Computed values

hybrid DFT (HSE06) gives PtNi3 (I4/mmm) a magnetization M of 0.8 μ_B/atom. Experimentally, Ni0.75Pt0.25 (alloy) has a saturation moment per atom of 0.44 μB. DFT (PBEsol) gives a neutral W-on-Cr antisite (next to 8 Cr) in WCr3 (Fm-3m) (32 atoms/cell) (remark: doubtful) an electronic density of states near the Fermi level (within about 0.4 eV) of 0.751 states/eV per atom and a net magnetic moment of the simulation cell (spin only) of 1.171 Bohr magnetons. DFT (r2SCAN) gives a two-dimensional crystal of W2SeTe3 a lattice parameter a of 3.497 Å, a length of lattice vector b of 6.051 Å and an out-of-plane distance between the outermost atoms of 3.671 Å. DFT (r2SCAN) gives RbK2OsO4(1 0 0) (I-4m2) (film thickness 6.3 Å) an average nearest-neighbor distance ⟨dNN⟩ of 2.142 Å, a separation of the film's two opposite outermost atomic planes of 4.913 Å and a min. internuclear distance of 1.789 Å. DFT (r2SCAN) gives Hf2As(10-10) (P-62m) (film thickness 12.5 Å) an average nearest-neighbor distance ⟨dNN⟩ of 2.730 Å, a separation of the film's two opposite outermost atomic planes of 10.93 Å and a min. internuclear distance of 2.651 Å. DFT-LDA gives Mg substituting for Na in NaInGe (F-43m) (1 in 8) an electronic density of states near the Fermi level (within about 0.4 eV) of 0.181 states/eV per atom. DFT (r2SCAN) predicts that a neutral Co vacancy in CoAl3 (P42/mnm) (32-atom cell) has an electronic density of states near the Fermi level (within about 0.4 eV) of 0.281 states/eV per atom. MS-B86bl predicts that Y2SiSe (P4/mmm) has an electronic density of states near the Fermi level (within about 0.4 eV) of 0.225 states/eV per atom. r2SCAN+rVV10 gives Fe at the Ru position (next to 2 Al, 2 Rh, 4 Ru and 6 Ti) in Ti2Ru3RhAl2 (Pmm2) (1 of 12 replaced) (remark: doubtful: it includes the strain energy of another functional's geometry) a ΔE_sub of 1.3 eV. hybrid DFT (HSE06) gives Pb at the Mg position (7-fold site) in Mg4PdZn2 (R-3m) (1 of 16 replaced) an electronic density of states near the Fermi level (within about 0.4 eV) of 0.290 states/eV per atom. DFT (PBEsol) predicts that Sb at the Si position (site 1 of 2) in GeSi2N4 (P21/m) (1 of 8 replaced) has a calculated largest spacing between adjacent energy levels near the Fermi level of 1.606 eV and a calculated gap between the highest occupied and lowest unoccupied levels of 0.000 eV. r2SCAN+rVV10 gives Bi at the Te position in SnMoSe3Te (P3m1) (1 of 4 replaced) a lattice parameter a of 3.624 Å, a cell parameter along the c axis of 12.67 Å, an average bond length at the dopant site (3 nearest neighbors) of 2.904 Å and a relative change in volume per atom of -1.071 %.